Nb replacing Al (Nb_Al) in corundum (Al2O3) (charge -1, spin 3/2, about C3 symmetry, nucleus: Al with 6 O at 1.81 to 1.98 Å, 3.55 Å from the atom with the most spin, mean of 3 alike) was studied in DD-PBE0 on HSE06 geometries (remark: the isotropic part lacks core polarization), where its isotropic ²⁷Al hyperfine coupling a equals 6.13 MHz and its axial ²⁷Al hyperfine coupling b (A∥ = a + 2b) equals 0.57 MHz.

Within HSE06, the N-Y pair (N_i–Y_Al) in wurtzite AlN (charge +1, spin 1, about C1 symmetry, nucleus: Al with 4 N at 1.84 to 1.88 Å, 2.75 Å from the atom with the most spin) (remark: the isotropic part lacks core polarization) is found to have an isotropic ²⁷Al hyperfine coupling a of 28.9 MHz and an axial ²⁷Al hyperfine coupling b (A∥ = a + 2b) of 5.24 MHz.

The Nb-Al pair (Nb_Hf–Al_Hf) in monoclinic HfO2 (charge +1, spin 1/2, about C1 symmetry, nucleus: Al with 6 O at 1.84 to 2.09 Å, part of the defect, 2.07 Å from the atom with the most spin) was studied in HSE06 (remark: a lower, rearranged state exists; the isotropic part lacks core polarization), where its isotropic ²⁷Al hyperfine coupling a equals -16.4 MHz and its axial ²⁷Al hyperfine coupling b (A∥ = a + 2b) equals 0.88 MHz.